Calculated properties

formula & space group & system & theory & remark & result \\
\hline
ZB indium monoarsenide & - & C$_\text{As}$, charge state -1, free-carrier scattering neglected, defect concentration 1 × 10²⁰ cm⁻³ & PBEsol (partly with r2SCAN force constants) + T-matrix and Boltzmann transport & the same calculation in r2SCAN missed its lab check on dopants that give free carriers; the host's gap nearly or wholly closes in this functional & lattice thermal conductivity κ$_L$ at 300 K in the mass-only approximation for defect scattering 18.5 W/(m·K) \\
beta-carborundum & - & Ca$_\text{C}$, q = +3, spin 1/2, with off-center relaxation of Ca, phonon-electron scattering omitted & HSE06 (partly with r2SCAN force constants) + T-matrix and Boltzmann transport & the same calculation in r2SCAN missed its lab check on dopants that give free carriers; the defect's scattering is probably a little low; leaves out scattering by the defect's spin or reorientation; may not be converged in the phonon mesh; rough, as it's largely extrapolated to long waves; from a small supercell, whose images affect the defect strongly & κ$_{lat}$(300 K) at a defect concentration of 1×10²¹ cm⁻³ 51.9 W/(m·K) \\
c-diindium trioxide & - & Al$_\text{In}$, 1 × 10²⁰ cm⁻³ defects in the +2 charge state on S$_6$ indium sites, excluding phonon scattering by free carriers & r2SCAN + T-matrix and Boltzmann transport & this method missed its lab check on dopants that give free carriers & lattice thermal conductivity κ$_L$ at 300 K in the mass-only approximation for defect scattering 12.9 W/(m·K) \\
alpha-aluminum(III) oxide & - & Ir$_\text{Al}$, neutral defects, 1 × 10²⁰ cm⁻³, directionally averaged & HSE06 (partly with r2SCAN force constants) + T-matrix and Boltzmann transport & the same calculation in r2SCAN missed its lab check & lattice thermal conductivity κ$_L$ at 300 K in the mass-only approximation for defect scattering 26.5 W/(m·K); κ$_L$ (300 K, defect IFC perturbation only) 34.2 W/(m·K) \\
zinc-blende Ge$_{0.5}$Si$_{0.5}$ & - & In$_\text{Ge}$, ordered model, q = -1, without phonon-carrier scattering & r2SCAN + T-matrix and Boltzmann transport & this method missed its lab check on dopants that give free carriers; the real, disordered material conducts heat much less well & lattice thermal conductivity (LTC) with 1 × 10^17 defects/cm^3 at T = 300 K 127 W/(m·K); lattice thermal conductivity (LTC) with 1 × 10^18 defects/cm^3 at T = 300 K 124 W/(m·K); κ$_L$ at 300 K with 1 × 10¹⁹ defects/cm³ 105 W/(m·K); κ$_{latt}$(300 K) at a defect concentration of 1×10²⁰ cm⁻³ 60.8 W/(m·K); κ$_{lat}$(300 K) at a defect concentration of 1×10²¹ cm⁻³ 25.5 W/(m·K) \\
diamond (carbon) & - & Al$_\text{i}$, q = +2, 1 unpaired spin, defect density 1e20 cm⁻³, without phonon-carrier scattering & r2SCAN + T-matrix and Boltzmann transport & this method missed its lab check on dopants that give free carriers; leaves out scattering by the defect's spin or reorientation & lattice thermal conductivity (T = 300 K, boundary mean free path Λ$_b$ = 20 nm) 55.2 W/(m·K); lattice thermal conductivity (T = 300 K, boundary mean free path Λ$_b$ = 100 nm) 126 W/(m·K); lattice thermal conductivity (T = 300 K, boundary mean free path Λ$_b$ = 1000 nm) 233 W/(m·K) \\
MgO & Fm-3m & Co on Mg's site, charge +1, no free-carrier scattering & PBEsol (partly with r2SCAN force constants) + T-matrix and Boltzmann transport & the same calculation in r2SCAN missed its lab check on dopants that give free carriers; the defect's scattering is probably a little low & lattice thermal conductivity (LTC) with 1 × 10^17 defects/cm^3 at T = 300 K 54.2 W/(m·K); lattice thermal conductivity (LTC) with 1 × 10^18 defects/cm^3 at T = 300 K 54.1 W/(m·K); κ$_L$ at 300 K with 1 × 10¹⁹ defects/cm³ 53.2 W/(m·K); κ$_{latt}$(300 K) at a defect concentration of 1×10²⁰ cm⁻³ 46.5 W/(m·K); κ$_{lat}$(300 K) at a defect concentration of 1×10²¹ cm⁻³ 27.8 W/(m·K) \\
zinc-blende boron monophosphide & No. 216 & Ti$_\text{B}$, 1×10²⁰ cm⁻³ defects in the +1 charge state, Ti displaced from the lattice site on relaxation, without phonon–carrier scattering & r2SCAN + T-matrix and Boltzmann transport & this method missed its lab check on dopants that give free carriers & lattice thermal conductivity (T = 300 K, boundary mean free path Λ$_b$ = 20 nm) 24.0 W/(m·K); lattice thermal conductivity (T = 300 K, boundary mean free path Λ$_b$ = 100 nm) 47.7 W/(m·K); lattice thermal conductivity (T = 300 K, boundary mean free path Λ$_b$ = 1000 nm) 78.6 W/(m·K) \\
AlSb & F-43m & In on Al's site, neutral & r2SCAN + T-matrix and Boltzmann transport & this method missed its lab check & lattice thermal conductivity (LTC) with 1 × 10^17 defects/cm^3 at T = 300 K 62.7 W/(m·K); lattice thermal conductivity (LTC) with 1 × 10^18 defects/cm^3 at T = 300 K 61.5 W/(m·K); κ$_L$ at 300 K with 1 × 10¹⁹ defects/cm³ 53.6 W/(m·K); κ$_{latt}$(300 K) at a defect concentration of 1×10²⁰ cm⁻³ 31.6 W/(m·K); κ$_{lat}$(300 K) at a defect concentration of 1×10²¹ cm⁻³ 12.7 W/(m·K) \\
alpha-Ga2O3 & R-3c & Mg on Ga's site, charge -1, no free-carrier scattering, 1e20 defects/cm³, averaged over directions & r2SCAN + T-matrix and Boltzmann transport & this method missed its lab check on dopants that give free carriers & lattice thermal conductivity κ$_L$ at 300 K in the mass-only approximation for defect scattering 15.9 W/(m·K) \\
wurtzite aluminium nitride & No. 186 & B$_\text{Al}$, direction-averaged value for charge-neutral defects & PBEsol (partly with r2SCAN force constants) + T-matrix and Boltzmann transport & the same calculation in r2SCAN missed its lab check & lattice thermal conductivity (LTC) with 1 × 10^17 defects/cm^3 at T = 300 K 312 W/(m·K); lattice thermal conductivity (LTC) with 1 × 10^18 defects/cm^3 at T = 300 K 311 W/(m·K); κ$_L$ at 300 K with 1 × 10¹⁹ defects/cm³ 300 W/(m·K); κ$_{latt}$(300 K) at a defect concentration of 1×10²⁰ cm⁻³ 233 W/(m·K); κ$_{lat}$(300 K) at a defect concentration of 1×10²¹ cm⁻³ 117 W/(m·K) \\
rutile GeO2 & P42/mnm & F on O's site, charge +1, no free-carrier scattering, 1e20 defects/cm³ & HSE06 (partly with r2SCAN force constants) + T-matrix and Boltzmann transport & the same calculation in r2SCAN missed its lab check on dopants that give free carriers; the defect's scattering is probably a little low & κ$_{lat}$ perpendicular to c at 300 K 39.9 W/(m·K); κ$_L$ ∥ c at 300 K 64.2 W/(m·K) \\
BN & F-43m & Mg on B's site, charge -1, no free-carrier scattering, 1e20 defects/cm³ & r2SCAN + T-matrix and Boltzmann transport & this method missed its lab check on dopants that give free carriers; the defect's scattering is probably a little low & lattice thermal conductivity (T = 300 K, boundary mean free path Λ$_b$ = 20 nm) 54.9 W/(m·K); lattice thermal conductivity (T = 300 K, boundary mean free path Λ$_b$ = 100 nm) 129 W/(m·K); lattice thermal conductivity (T = 300 K, boundary mean free path Λ$_b$ = 1000 nm) 232 W/(m·K) \\
zinc-blende gallium monoarsenide & - & Hf$_\text{Ga}$, charge state +1, free-carrier scattering neglected, defect concentration 1 × 10²⁰ cm⁻³ & HSE06 (partly with r2SCAN force constants) + T-matrix and Boltzmann transport & the same calculation in r2SCAN missed its lab check on dopants that give free carriers; the defect's scattering is probably a little low; from a small supercell, whose images affect the defect strongly & κ$_L$ (300 K, defect IFC perturbation only) 28.1 W/(m·K) \\
α-beryllium monoxide & - & P$_\text{O}$, defect charge -1, conc. 1E20 cm-3, w/o free-carrier scattering, directional avg. & HSE06 (partly with r2SCAN force constants) + T-matrix and Boltzmann transport & the same calculation in r2SCAN missed its lab check on dopants that give free carriers; the change in the bonds probably reaches beyond the atoms calculated & lattice thermal conductivity κ$_L$ at 300 K in the mass-only approximation for defect scattering 276 W/(m·K) \\
monoclinic hafnium(IV) oxide & - & C$_\text{Hf}$, neutral, off-site C, vacancy–interstitial-like, directionally averaged & PBEsol (partly with r2SCAN force constants) + T-matrix and Boltzmann transport & the same calculation in r2SCAN missed its lab check; the host's anharmonic force constants fit less well than usual & lattice thermal conductivity (LTC) with 1 × 10^17 defects/cm^3 at T = 300 K 13.1 W/(m·K); lattice thermal conductivity (LTC) with 1 × 10^18 defects/cm^3 at T = 300 K 13.1 W/(m·K); κ$_L$ at 300 K with 1 × 10¹⁹ defects/cm³ 12.5 W/(m·K); κ$_{latt}$(300 K) at a defect concentration of 1×10²⁰ cm⁻³ 9.42 W/(m·K); κ$_{lat}$(300 K) at a defect concentration of 1×10²¹ cm⁻³ 4.38 W/(m·K) \\
wurtzite zinc monoxide & - & As$_\text{Zn}$, defect charge +3, conc. 1E20 cm-3, w/o free-carrier scattering, directional avg. & PBEsol (partly with r2SCAN force constants) + T-matrix and Boltzmann transport & the same calculation in r2SCAN missed its lab check on dopants that give free carriers; the defect's scattering is probably a little low & lattice thermal conductivity (T = 300 K, boundary mean free path Λ$_b$ = 20 nm) 7.10 W/(m·K); lattice thermal conductivity (T = 300 K, boundary mean free path Λ$_b$ = 100 nm) 11.6 W/(m·K); lattice thermal conductivity (T = 300 K, boundary mean free path Λ$_b$ = 1000 nm) 18.1 W/(m·K) \\
zinc-blende GaP & F-43m & Ge on P's site, charge -1, no free-carrier scattering, 1e20 defects/cm³ & PBEsol (partly with r2SCAN force constants) + T-matrix and Boltzmann transport & the same calculation in r2SCAN missed its lab check on dopants that give free carriers; the defect's scattering is probably a little low & lattice thermal conductivity (T = 300 K, boundary mean free path Λ$_b$ = 20 nm) 6.86 W/(m·K); lattice thermal conductivity (T = 300 K, boundary mean free path Λ$_b$ = 100 nm) 15.4 W/(m·K); lattice thermal conductivity (T = 300 K, boundary mean free path Λ$_b$ = 1000 nm) 32.1 W/(m·K) \\
zinc-blende gallium(III) antimonide & - & H$_\text{Sb}$, q = -2, off-site relaxation to a geometry resembling H_i + neighboring vacancy, w/o free-carrier scattering & HSE06 (partly with r2SCAN force constants) + T-matrix and Boltzmann transport & the same calculation in r2SCAN missed its lab check on dopants that give free carriers; the defect's scattering is probably a little low; rough, as it's largely extrapolated to long waves; from a small supercell, whose images affect the defect strongly; rough, as an atom is too loosely held to be harmonic & κ$_{lat}$(300 K) at a defect concentration of 1×10²¹ cm⁻³ 2.78 W/(m·K) \\
zinc-blende indium monophosphide & No. 216 & Ru$_\text{In}$, charge state +1, free-carrier scattering neglected, defect concentration 1 × 10²⁰ cm⁻³ & r2SCAN + T-matrix and Boltzmann transport & this method missed its lab check on dopants that give free carriers & lattice thermal conductivity κ$_L$ at 300 K in the mass-only approximation for defect scattering 60.7 W/(m·K) \\
IGZO & No. 160 & W$_\text{Zn}$, modeled as ordered, 1 x 10^20 defects per cm^3 of charge +4, ignoring phonon scattering by free carriers, mean over all directions & HSE06 (partly with r2SCAN force constants) + T-matrix and Boltzmann transport & the same calculation in r2SCAN missed its lab check on dopants that give free carriers; the defect's scattering is probably a little low; the real, disordered material conducts heat much less well & lattice thermal conductivity (T = 300 K, boundary mean free path Λ$_b$ = 20 nm) 4.08 W/(m·K); lattice thermal conductivity (T = 300 K, boundary mean free path Λ$_b$ = 100 nm) 6.14 W/(m·K); lattice thermal conductivity (T = 300 K, boundary mean free path Λ$_b$ = 1000 nm) 9.96 W/(m·K) \\
diamond cubic elemental silicon & No. 227 & N$_\text{Si}$, off-centre N configuration with q = -1, phonon–electron scattering omitted & PBEsol (partly with r2SCAN force constants) + T-matrix and Boltzmann transport & the same calculation in r2SCAN missed its lab check on dopants that give free carriers; rough, as it's largely extrapolated to long waves; from a small supercell, whose images affect the defect strongly; sensitive to a small gap between the defect's levels & κ$_{lat}$(300 K) at a defect concentration of 1×10²¹ cm⁻³ 17.9 W/(m·K) \\
cubic boron monoarsenide & No. 216 & Mo$_\text{B}$, charge state -1, free-carrier scattering neglected, defect concentration 1 × 10²⁰ cm⁻³ & HSE06 (partly with r2SCAN force constants) + T-matrix and Boltzmann transport & the same calculation in r2SCAN missed its lab check on dopants that give free carriers; from a small supercell, whose images affect the defect strongly & lattice thermal conductivity κ$_L$ at 300 K in the mass-only approximation for defect scattering 185 W/(m·K); κ$_L$ (300 K, defect IFC perturbation only) 165 W/(m·K) \\
diamond-cubic germanium & - & H$_\text{Ge}$, charge state -3, off-site H (interstitial–vacancy-like), free-carrier scattering neglected, defect concentration 1×10²⁰ cm⁻³ & r2SCAN + T-matrix and Boltzmann transport & this method missed its lab check on dopants that give free carriers; rough, as its electronic state depends on the k-points; rough, as an atom is too loosely held to be harmonic; sensitive to a small gap between the defect's levels & lattice thermal conductivity (T = 300 K, boundary mean free path Λ$_b$ = 20 nm) 5.35 W/(m·K); lattice thermal conductivity (T = 300 K, boundary mean free path Λ$_b$ = 100 nm) 8.39 W/(m·K); lattice thermal conductivity (T = 300 K, boundary mean free path Λ$_b$ = 1000 nm) 11.8 W/(m·K) \\